HSE06+D3(BJ) gives an O vacancy near the interface of an amorphous HfO₂ layer on a WS₂ monolayer (5.1 Å into the amorphous HfO2 from interface 2, at a site bonded to 3 Hf) (remark: one site in one model; the defect moves or rebonds away from this site) a net spin moment, q = +2 of 0.00 μB and a shortest Hf–Hf internuclear distance across the vacancy with defect charge q = +2 of 3.41 angstrom.
DFT-PBEsol gives the Cl adatom on the (110) surface of NiAl intermetallic (#221) (unreconstructed, with the step along [1-11], on the vicinal (5 4 -1) surface with terraces 10.5 Å wide, one Cl per 9.9 Å of step, with Cl in the terrace's middle, bonded to 1 Ni of the terrace and 2 Al of the terrace) (remark: not checked against measurements; on a coarse k-mesh; may be a saddle) an energy above the most favorable binding site at the terrace center of 0.08 eV.
DD-PBE0 on HSE06 geometries predicts that a defect pair of an oxygen self-interstitial and tin substituting for indium in bixbyite In₂O₃ (#206) (charge 0, spin 1/2, on the In site with 6 O at a mean 2.19 Å, about C1 symmetry, nucleus: In with 6 O at 2.09 to 2.21 Å, 3.84 Å from the atom with the most spin) (remark: this charge is never the stable one; the isotropic part lacks core polarization) has a ¹¹⁵In isotropic hyperfine constant of -39.7 MHz and a b(¹¹⁵In) (A∥ = a + 2b) of 3.88 MHz.
r2SCAN molecular dynamics gives a PKA on the P sublattice of gallium phosphide GaP (#216) (bonded to 4 Ga, 144-atom cell at 0 K, kicked along [-0.2 -1 -0.57], 29° from pointing at a bonded neighbour, on a line that passes 1.1 Å from the Ga atom 2.1 Å ahead, one trajectory after a recoil of 20.6 eV) (remark: may be off, as a trajectory didn't conserve energy well) a potential energy increase ΔU with respect to the ideal lattice after 38.06 fs of 11.15 eV, a potential energy increase ΔU with respect to the ideal lattice after 58.69 fs of 11.64 eV, a potential energy increase ΔU with respect to the ideal lattice after 85.79 fs of 14.41 eV, a potential energy increase ΔU with respect to the ideal lattice after 130.67 fs of 16.14 eV, a potential energy increase ΔU with respect to the ideal lattice after 192.72 fs of 15.54 eV and a potential energy increase ΔU with respect to the ideal lattice after 289.4 fs of 11.19 eV.
PBE0-D3(BJ)/SMD//B3LYP-D4 predicts that the aqueous cleavage of the Si-O bond of Si(OH)2-O in the ring Si(OH)2O(Si(OH)2O) (a cluster model of strained SiO2) by H3PO4 (3 further explicit waters, etchant at 1 mol/L, associative path) (remark: this method missed its lab check) has a Gibbs free energy at 25 °C of adduct intermediate Int1 referenced to the infinitely separated reactants of -5.7 kJ/mol.
PBEsol on r2SCAN geometries predicts that calcium diffusing by the vacancy mechanism in Ru (#194) (on Ru's site, paired with a vacancy of Ru) (remark: not checked against measurements) has an Em (3D) of 2.40 eV and an Eb(solute–vacancy), with Eb > 0 for attraction of 0.88 eV.
HSE06+D3(BJ)//r2SCAN+rVV10 predicts that Mg_4/β-Si₃N₄(0001) (bare surface) (lowest form found, unreacted with the surface) (remark: the same calculation in r2SCAN+rVV10 missed its lab check; the surface is metastable, as it has a lower form) has a binding energy per atom relative to free atoms (positive = bound) of 3.44 eV and a fragmentation energy into adsorbed clusters of 2 and 2 atoms of -0.09 eV.
DFT (r2SCAN) predicts that F-decorated O vacancy near the interface of amorphous HfO₂ on amorphous Al₂O₃ (0.9 Å into the amorphous Al2O3 from interface 1) (remark: one site in one model; a lower structure may be missing; not checked against measurements) has an energy change on passivation, atoms exchanged with F₂ molecules, Fermi level at midgap of amorphous HfO₂ (negative if exothermic) of -5.90 eV and an energy of reaction for passivation from HF with 1/2 H₂ given off, Fermi energy at midgap of amorphous HfO₂ (negative = exothermic) of -3.08 eV.
DFT (r2SCAN) predicts that Mg migration by the vacancy mechanism in CaF2 (Fm-3m) (path: the lowest for long-range travel, on Ca's site, paired with a vacancy of Ca, charge -2) (remark: not checked against measurements) has a migration energy Em at ΔV/V0 = -1.5% (hydrostatic) of 1.814 eV, a migration energy Em at ΔV/V0 = +1.5% (hydrostatic) of 1.613 eV, an Em at -2% biaxial (001) in-plane strain, most favourable orientation of 1.706 eV, an Em at +2% biaxial (001) in-plane strain, most favourable orientation of 1.428 eV, a lowest migration barrier over all orientations with uniaxial stress along [110] giving -1% strain of 1.639 eV and a lowest migration barrier over all orientations with uniaxial stress along [110] giving +1% strain of 1.658 eV.
DFT (r2SCAN) gives a defect pair of a carbon self-interstitial and magnesium substituting for silicon in 4H-SiC (on the quasi-cubic site of Si, net spin 0 μB at charge +2 and 1 μB at charge +1, in a metastable form at charge +2) (remark: it has rearranged away from the named sites; the same atoms are lower as another defect) a ΔQ (+2/+1) of 1.04 amu^½ Å and a largest atomic displacement between the +2 and +1 charge states of 0.13 angstrom.
DFT (r2SCAN) gives interstitial Ga near the interface of amorphous SiO2 on amorphous InGaZnO4 (model 2) (0.9 Å into the amorphous InGaZnO4 from interface 2, bonded to 5 O at charge +3, bonded to 3 O + 1 Si at charge +1) (remark: one site in one model; includes a wider rearrangement of the stack; not converged with the cell's size; an unsure charge correction; its depth differs with its charge; the same calculation in HSE06 missed its lab check) an effective correlation energy U (negative for negative-U behavior), charge state +2 of -3.77 eV.
HSE06 ΔSCF on r2SCAN geometries gives a Ga atom (neighbours O at 1.84, 1.84 and 1.86 Å; H at 1.61 Å; nearest metal Zn at 2.85 Å; 1.52 Å from the defect) at an O vacancy holding one H (charge +1; as H on metal; the missing O was bonded to 2 Ga and 1 Zn; nearest metals Ga at 1.5 Å, Ga at 2.1 Å, Zn at 2.3 Å, Ga at 3.3 Å and Ga at 3.4 Å) in gallium zinc oxide (amorphous, 1 Ga per 1 Zn) (remark: not checked against measurements; a learned potential made the glass; without the cell's charged background, about 0.2 eV higher per unit of positive charge) a Ga 2p core-level binding energy shift relative to the Ga average in the defect-free film of 0.11 eV.